Computed values

[transition-state theory on r2SCAN+rVV10] bare W(110), tetraisopropoxohafnium adsorbed on a full inhibitor layer of (dimethylamino)trimethylsilane (bound by SiMe3(NMe2) → SiC5H14N* + ½ H2; 2.0 per nm²), less one molecule per cell,, 1.48 nm² cell (remark: not checked against measurements; with estimated vibrations): kB T² d ln k_des/dT for molecular desorption at 250 °C = 1.11 eV, log10 of the pre-exponential factor for molecular desorption in s⁻¹ at 250 °C = 19.9, log10 of the molecular desorption rate constant in s⁻¹ at 150 °C = 6.6, log10 of the molecular desorption rate constant in s⁻¹ at 250 °C = 9.2, log10 of the molecular desorption rate constant in s⁻¹ at 350 °C = 10.9
[transition-state theory on optB88-vdW//r2SCAN+rVV10] Si-CH3-terminated amorphous SiO2 (4.1 groups per nm²), tricarbonyl(trimethylenemethane)ruthenium adsorbed, lateral cell area: 1.45 nm² (remark: not checked against measurements; one patch of a glass that a learned potential made; the slab may have a lower form): kB T² d ln k_des/dT for molecular desorption at 250 °C = 0.60 eV, log10 of the molecular desorption rate constant in s⁻¹ at 150 °C = 9.6, log10 of the molecular desorption rate constant in s⁻¹ at 250 °C = 11.0, log10 of the molecular desorption rate constant in s⁻¹ at 350 °C = 11.9, log10 of the molecular desorption rate constant in s⁻¹ at 450 °C = 12.6
[transition-state theory on rev-vdW-DF2//r2SCAN+rVV10] clean (0001) facet of Ru, acetic acid adsorbed, lateral cell area: 1.01 nm² (remark: this method missed its lab check on desorption): kB T² d ln k_des/dT for molecular desorption at 250 °C = 0.86 eV, log10 of the molecular desorption rate constant in s⁻¹ at 150 °C = 6.4, log10 of the molecular desorption rate constant in s⁻¹ at 250 °C = 8.4, log10 of the molecular desorption rate constant in s⁻¹ at 350 °C = 9.7, log10 of the molecular desorption rate constant in s⁻¹ at 450 °C = 10.6
[transition-state theory on HSE06-D3(BJ)//r2SCAN+rVV10] a-Si3N4 with 4.3 NH2/nm² and 4.3 NH/nm², bis(2,4-dimethylpentadienyl)ruthenium adsorbed, lateral cell area: 1.16 nm² (remark: not checked against measurements; one patch of a glass that a learned potential made; the slab has a lower form): kB T² d ln k_des/dT for molecular desorption at 250 °C = 0.90 eV, log10 of the molecular desorption rate constant in s⁻¹ at 150 °C = 7.0, log10 of the molecular desorption rate constant in s⁻¹ at 250 °C = 9.1, log10 of the molecular desorption rate constant in s⁻¹ at 350 °C = 10.4, log10 of the molecular desorption rate constant in s⁻¹ at 450 °C = 11.4
[transition-state theory on r2SCAN+rVV10] hydroxylated monoclinic ZrO2(-111) facet bearing 4.5 bridging OH groups per square nanometer, tetrakis(dimethylamido)hafnium adsorbed on a full inhibitor layer of aniline (bound by aniline + OH* → C6H6N* + H2O; 2.3 per nm²), lateral cell area: 1.33 nm² (remark: not checked against measurements; it binds more strongly between the inhibitors; rates may be too high at low temperature; with estimated vibrations): kB T² d ln k_des/dT for molecular desorption at 250 °C = 0.87 eV, log10 of the pre-exponential factor for molecular desorption in s⁻¹ at 250 °C = 19.1, log10 of the molecular desorption rate constant in s⁻¹ at 150 °C = 8.7, log10 of the molecular desorption rate constant in s⁻¹ at 250 °C = 10.7, log10 of the molecular desorption rate constant in s⁻¹ at 350 °C = 12.0
[transition-state theory on r2SCAN+rVV10] clean (111) facet of Cu, RuO4 adsorbed on a full inhibitor layer of hexanethiol (bound by HexSH → C6H13S* + ½ H2; 6.1 per nm²), lateral cell area: 1.48 nm² (remark: not checked against measurements; the adsorbed precursor has a lower state, perhaps behind a barrier; with estimated vibrations): kB T² d ln k_des/dT for molecular desorption at 250 °C = 0.69 eV, log10 of the pre-exponential factor for molecular desorption in s⁻¹ at 250 °C = 15.4, log10 of the molecular desorption rate constant in s⁻¹ at 150 °C = 7.2, log10 of the molecular desorption rate constant in s⁻¹ at 250 °C = 8.8, log10 of the molecular desorption rate constant in s⁻¹ at 350 °C = 9.8
[transition-state theory on rev-vdW-DF2//r2SCAN+rVV10] clean (0001) facet of Co, tricarbonyl(trimethylenemethane)ruthenium adsorbed on a full inhibitor layer of 3-hexyne (bound by hexyne → C6H9* + ½ H2; 3.4 per nm²), less one molecule per cell,, lateral cell area: 1.47 nm² (remark: not checked against measurements; the reference layer relaxed to a lower form; with estimated vibrations): kB T² d ln k_des/dT for molecular desorption at 250 °C = 0.90 eV, log10 of the molecular desorption rate constant in s⁻¹ at 150 °C = 7.7, log10 of the molecular desorption rate constant in s⁻¹ at 250 °C = 9.8, log10 of the molecular desorption rate constant in s⁻¹ at 350 °C = 11.2
[transition-state theory on optB88-vdW//r2SCAN+rVV10] bare Mo(110), H2 adsorbed on a full inhibitor layer of pyrrole (bound by pyrrole → C4H4N* + ½ H2; 4.6 per nm²), 1.54 nm² cell (remark: r2SCAN+rVV10 missed its lab check on layers' densities and losses): kB T² d ln k_des/dT for molecular desorption at 250 °C = 0.01 eV, log10 of the molecular desorption rate constant in s⁻¹ at 150 °C = 12.6, log10 of the molecular desorption rate constant in s⁻¹ at 250 °C = 12.7, log10 of the molecular desorption rate constant in s⁻¹ at 350 °C = 12.7, log10 of the molecular desorption rate constant in s⁻¹ at 450 °C = 12.7
[transition-state theory on rev-vdW-DF2//r2SCAN+rVV10] amorphous HfO2 surface bearing 6.7 OH groups per nm², bis(cyclopentadienyl)dimethylhafnium adsorbed on a full inhibitor layer of butanethiol (bound by BuSH + OH* → C4H9S* + H2O; 3.3 per nm²), less one molecule per cell,, lateral cell area: 1.19 nm² (remark: not checked against measurements; one patch of a glass that a learned potential made; with estimated vibrations): kB T² d ln k_des/dT for molecular desorption at 250 °C = 0.63 eV, log10 of the molecular desorption rate constant in s⁻¹ at 150 °C = 10.3, log10 of the molecular desorption rate constant in s⁻¹ at 250 °C = 11.7, log10 of the molecular desorption rate constant in s⁻¹ at 350 °C = 12.7
[transition-state theory on rev-vdW-DF2//r2SCAN+rVV10] amorphous TiO2 surface bearing 4.1 OH groups per nm², tricarbonyl(trimethylenemethane)ruthenium adsorbed on a full inhibitor layer of acetylacetone (enol) (bound by Hacac + OH* → C5H7O2* + H2O; 2.0 per nm²), lateral cell area: 1.46 nm² (remark: not checked against measurements; one patch of a glass that a learned potential made; with estimated vibrations): kB T² d ln k_des/dT for molecular desorption at 250 °C = 0.59 eV, log10 of the molecular desorption rate constant in s⁻¹ at 150 °C = 10.6, log10 of the molecular desorption rate constant in s⁻¹ at 250 °C = 11.9, log10 of the molecular desorption rate constant in s⁻¹ at 350 °C = 12.8
[transition-state theory on optB88-vdW//r2SCAN+rVV10] amorphous Al2O3 with 7.2 OH per nm², Mo(CO)6 adsorbed on a full inhibitor layer of (dimethylamino)trimethylsilane (bound by SiMe3(NMe2) + H* → SiC3H9* + C2H7N; 2.7 per nm²), less one molecule per cell,, 1.11 nm² cell (remark: not checked against measurements; one patch of a glass that a learned potential made; the slab has a lower form; with estimated vibrations): kB T² d ln k_des/dT for molecular desorption at 250 °C = 0.74 eV, log10 of the molecular desorption rate constant in s⁻¹ at 150 °C = 7.6, log10 of the molecular desorption rate constant in s⁻¹ at 250 °C = 9.3, log10 of the molecular desorption rate constant in s⁻¹ at 350 °C = 10.4
[transition-state theory on r2SCAN+rVV10] TiN(100) (clean surface), bis(ethylbenzene)molybdenum adsorbed on a full inhibitor layer of 3-hexyne (bound by hexyne → C6H9* + ½ H2; 2.8 per nm²), lateral cell area: 1.78 nm² (remark: not checked against measurements; a structure isn't fully relaxed; its electronic state is in doubt; with estimated vibrations): kB T² d ln k_des/dT for molecular desorption at 250 °C = 0.68 eV, log10 of the pre-exponential factor for molecular desorption in s⁻¹ at 250 °C = 18.4, log10 of the molecular desorption rate constant in s⁻¹ at 150 °C = 10.4, log10 of the molecular desorption rate constant in s⁻¹ at 250 °C = 11.9, log10 of the molecular desorption rate constant in s⁻¹ at 350 °C = 13.0